{"formula": "clean TiN(100)", "case": "reaction RuO4 → RuO3* + O* at a full inhibitor layer of butylphosphonic acid (bound by BuPO3H2 → PC4H10O3* + ½ H2; 5.6 per nm²), less one molecule per cell,, in-plane cell area 1.78 nm²", "xc": "r²SCAN+rVV10", "remark": "not checked against measurements; a surface atom is drawn up, over an unknown barrier; its electronic state is in doubt", "reaction energy (from the separated reactants to the adsorbed products) [eV]": -3.94}